DFT results

According to r2SCAN+rVV10, a shorted capacitor of wurtzite AlN (0001) between Al-ended NiAl(001) electrodes (8 cation planes thick, CsCl-type NiAl strained to fit the film, abrupt single-domain model) (remark: not checked against measurements; the electrode is strained by up to 6.0%) has an out-of-plane polarization at the film center normalized to the bulk value of 102 %.
According to DFT-r2SCAN, a free-standing (110) nanofilm (thickness 1.12 nm) of molybdenum (Im-3m, cubic) (slab of 5 atomic layers, ordered H adlayer (7.1 atoms/nm²) on the top surface) has a density of states at the Fermi energy per conductor atom of 0.757 states/(eV atom).
According to harmonic transition-state theory on RPBE//rev-vdW-DF2, C–C bond cleavage in C2* to give 2 C* on Ir(211) has a log10 k_fwd (s⁻¹) at 200 °C of -2.0, a log10 k_fwd (s⁻¹) at 300 °C of 0.6, a log10 k_fwd (s⁻¹) at 400 °C of 2.5 and a log10 of the reverse rate constant in s⁻¹ at 300 °C, per site at unit coverages of 0.8.
According to HSE06 ΔSCF on r2SCAN+rVV10 geometries, a C atom (in C2H7OSi; bonded to 3 H and Si; one of 2 alike) of the adsorbed product of the step O-SiMe2(NMe2)* + H2O → O-SiMe2(OH)* + HNMe2 (earlier: SiMe2(NMe2)2 binds at O-H and loses NMe2 as HNMe2) on α-cristobalite SiO2 (101) with silanol number αOH = 4.9 nm⁻² (single silanols) (adsorbate coverage of 0.61 per nm²) (remark: not checked against measurements; the product may have lower forms) has a C 1s photoemission peak shift on the binding-energy scale, taking C coordinated to 3 H and one Si in vapor-phase SiMe2(NMe2)2 as zero of 0.36 eV.
According to harmonic transition-state theory on rev-vdW-DF2, CH3CH2CH2CH3(ads) → CH3CH2CH2CH2(ads) + H(ads) on Al-terminated γ-TiAl(110) (remark: this method missed its lab check on barriers) has a log10 k_fwd (s⁻¹) at 200 °C of -2.6, a log10 k_fwd (s⁻¹) at 300 °C of -0.1, a log10 k_fwd (s⁻¹) at 400 °C of 1.7 and a common logarithm of the reaction probability per molecule striking the surface from the gas at 300 °C of -12.8.
According to r2SCAN on r2SCAN+rVV10 geometries, intact adsorbed iPrOH on a-Al2O3 with F coverage of 7.2 nm⁻² (adsorbate coverage of 0.90 per nm²) (remark: one small patch, and a learned potential made the glass; the surface is metastable, as it has a lower form) has a ΔE_vac (adsorbate-covered minus adsorbate-free surface) of -1.16 eV.
At the RPBE//rev-vdW-DF2 level, CH3NH(ads) → CH3N(ads) + H(ads) on the Co(0001) surface (remark: not checked against measurements) shows a ΔE of reaction with adsorbates at infinite separation of -0.52 eV.
At the transition-state theory on r2SCAN+rVV10 level, the reaction SiH2I2 → SiH2I* + I* at a full inhibitor layer of butanethiol (bound by BuSH → C4H9* + S* + ½ H2; 2.7 per nm²) on bare tungsten(110) (at a gas pressure of 10 Pa, in a 1.48 nm² simulation cell) (remark: not checked against measurements; from a constrained structure, not a true saddle; other bonds change too; the inhibitors move aside, over an unknown barrier; the top may be a constrained point on the way into the layer; with estimated vibrations) shows a log10 of the site-normalised net rate (s⁻¹) at 250 °C, parallel reactions not considered of -5.9, a log10 of the site-normalised net rate (s⁻¹) at 400 °C, parallel reactions not considered of -4.8 and a log10 of the site-normalised net rate (s⁻¹) at 550 °C, parallel reactions not considered of -4.1.
According to B2GP-PLYP-D3(BJ)//ωB97X-D3(BJ), the gas-phase dissociative ionization e⁻ + GeCl3(NEtMe) → GeCl3⁺ + NEtMe + 2 e⁻ (remark: not checked against measurements) has a thermodynamic threshold energy at 0 K of 11.60 eV.
At the r2SCAN ΔSCF on r2SCAN+rVV10 geometries level, a C atom (bonded to 3 H and C; one of 3 alike) of gaseous (3-aminopropyl)triethoxysilane (APTES) (isolated molecule) shows a C 1s binding energy (referenced to the vacuum level, calibrated to one measured line) of 290.28 eV, a C 1s chemical shift referenced to the carbon atom bonded to 4 H in the free CH4 molecule of -0.56 eV, a C 1s CLS in the initial-state approximation, relative to C bonded to 4 H in an isolated CH4 molecule of 0.06 eV and an electronic relaxation part of the carbon 1s XPS shift, referenced to C attached to 4 H in CH4 vapour of -0.62 eV.
According to LC-ωPBE-D3(BJ)/SMD//B3LYP-D4, the formation of SiF(OH)3 and SiH3(CH2SiH3) from HF and Si(OH)3(CH(SiH3)2) in an aqueous medium (1 molar in pure water, molecules treated as undissociated, explicit solvent omitted) (remark: checked against only a few measurements; the continuum hydrates HF too weakly) has a change in Gibbs energy on reaction at 25 °C of -116.8 kJ/mol.
According to binary-encounter-Bethe (BEB) theory on Hartree-Fock orbitals with an ωB97M-V threshold, gaseous SnMeBr (name: bromo(methyl)tin) (remark: not checked against measurements) has a Maxwellian electron-impact ionization rate coefficient at Te = 2 eV of 6.1e-16 m³/s, a Maxwellian electron-impact ionization rate coefficient at Te = 3 eV of 4.1e-15 m³/s, a Maxwellian electron-impact ionization rate coefficient at Te = 5 eV of 2.3e-14 m³/s and a Maxwellian electron-impact ionization rate coefficient at Te = 10 eV of 9.9e-14 m³/s.
According to r2SCAN ΔSCF on r2SCAN+rVV10 geometries, a surface Si atom (bonded to 3 N, and to N of the adsorbate; 0.2 Å below the adsorbate-free surface's top heavy atom) beside intact adsorbed SiMe3(NMe2) on adsorbate-free β-Si3N4(0001) (adsorbate coverage of 0.67 per nm²) (remark: its lab check passed, but had no case like this; the surface is metastable, as it has a lower form; at best metastable, as a reacted form is lower) has a Si 2p3/2 BE (vs. E_vac of the adsorbate-free surface, one-point calibration to experiment) of 106.91 eV, a Si 2p3/2 BE shift from the substrate signal of 0.10 eV, a Si 2p3/2 initial-state shift vs. the substrate line of 0.16 eV and a screening component of the substrate-referenced silicon 2p3/2 binding-energy shift of -0.06 eV.
At the DFT-r2SCAN level, zinc blende Al0.67Sc0.33N doped with Ge on 12.5% of cation sites, charge-compensated by cation vacancies on 4.17% of cation sites (zero stress, one Al24Sc16Ge6N48 special quasirandom structure (SQS)) (remark: the same calculation in HSE06 missed its lab check) shows a calculated band gap (counting any defect levels) of 2.25 eV.
At the DFT-PBEsol level, migration of the Mn interstitial in bixbyite indium sesquioxide (path: the lowest for long-range travel, charge +2) (remark: the supercell may bias an open shell's anisotropy; not checked against measurements) shows a dE_m/dε for in-plane biaxial strain, (001) plane (ε > 0 in tension, min. over orientations) of -102 meV/%, a dE_m/dε for in-plane biaxial strain, (001) plane (ε > 0 in tension, max. over orientations) of -16 meV/%, a smallest signed change in migration barrier per unit tensile strain over all orientations, uniaxial stress along [110] of -70 meV/% and a max. dE_m/dε over orientations (uniaxial stress ∥ [110], tensile ε > 0) of 41 meV/%.
According to DFT-r2SCAN, gold (Fm-3m, cubic) (shear plane (111), shear direction [-1-12], remaining stresses zero) (remark: past the first instability in r2SCAN) has a relative volume change at 10.5% shear strain of 0.5 %, a relative volume change at 12.2% shear strain of 0.7 %, a relative volume change at 14% shear strain of 0.9 %, a relative volume change at 15.7% shear strain of 1.2 %, a relative volume change at 17.5% shear strain of 1.5 % and a relative volume change at 21% shear strain of 2.1 %.